Computed values

## reaction ZrCl4* → ZrCl3* + Cl* on Si-terminated ZrSi2(021) (axes c < a < b)
r2SCAN+rVV10//rev-vdW-DF2 results
remark: this method puts whole depositions too far uphill
ΔE of reaction with adsorbates at infinite separation: -0.80 eV

## dissociative electron capture by gaseous ScFCl2 to give ScCl2⁻ and atomic fluorine
PBE0-D3(BJ)//ωB97X-D3(BJ) results
remark: not checked against measurements
thermochemical reaction threshold ΔE(0 K): 5.19 eV

## the 180° domain wall on (110) in tetragonal BaTiO3, at -1% biaxial strain across the polar axis
DFT-PBEsol results
remark: the same calculation in r2SCAN+rVV10 missed its lab check
wall thickness 2ξ for a tanh profile: 3.2 angstrom

## gaseous AsCl2(NHMe)⁻, doublet, anion of: dichloro(methylamino)arsine
ωB97X-D3(BJ) results
q_Hirshfeld(As): 0.12 e
min. signed Hirshfeld charge on one Cl atom: -0.52 e
most positive stockholder (Hirshfeld) charge of any Cl atom: -0.41 e
Hirshfeld charge on the methylamido ligand: -0.21 e
As Hirshfeld spin population: 0.76
minimum Cl atomic spin population (Hirshfeld): 0.04

## NH3 on fluorinated bixbyite In2O3(111) (10.1 F/nm²), coverage 0.56 per nm², intact
r2SCAN+rVV10 results
remark: not checked against measurements; one of several forms of this termination; a bond of the surface opens
E_ads (negative for stable adsorption): -1.79 eV

## Cu(111) (clean surface), O atom (bonded to C, and to Cu of the surface) of intact adsorbed HCOOH, coverage 1.14 per nm²
PBEsol ΔSCF on r2SCAN+rVV10 geometries results
binding energy E_b of the oxygen 1s level with respect to the Fermi energy after calibration to one experimental line: 532.23 eV

## C at an interstitial site near the interface between (1-100)-oriented 4H-SiC and its SiO2 overlayer, 0.2 Å into the 4H-SiC from interface 1, bonded to 1 C + 1 O at charge +2, bonded to 1 C + 1 O + 1 Si at charge -4
DFT-HSE06 results
remark: one site in one model; its depth differs with its charge
total spin magnetization in charge state -4: 0.00 μ_B
d_min of the C atom (bond to O, q = -4): 1.231 angstrom
IAO partial charge on C (charge state -4): 0.09 e

## gas-phase dissociative electron attachment e⁻ + HfCl3(NHMe) → HfCl3⁻ + NHMe
PBE0-D3(BJ)//ωB97X-D3(BJ) results
remark: not checked against measurements
thermochemical reaction threshold ΔE(0 K): 3.10 eV

## bare Al(111) following bromine adsorption, 7.3 × 10¹⁴ cm⁻² Br added, removal of one surface atom as AlBr3(g), 0.83 nm² cell
r2SCAN+rVV10 results
remark: not checked against measurements; a rebuilt layer, which a real surface needn't reach; an upper bound
minimum removal energy over the sites sampled, any ligands coming from the surface: 1.16 eV

## bare Ru(0001) slab, WF6 adsorbed, 1.01 nm² cell
optB88-vdW//r2SCAN+rVV10 results
remark: not checked against measurements
E_ads of the molecule (negative = bound): -0.73 eV

## YAlO3 perovskite, stress-free, space group Pnma, pseudocubic axes a ≤ b ≤ c
DFT (LDA) results
remark: not checked against measurements
mean interoctahedral B–X–B bond angle: 151.7 °
maximum deviation of the cell angles from 90°: 1.8 °

## gaseous CuI2, name: copper diiodide
PBE0-D3(BJ)//ωB97X-D3(BJ) results
remark: the double hybrid and the other functionals disagree; includes a large, rough spin-orbit shift
VIE: 8.96 eV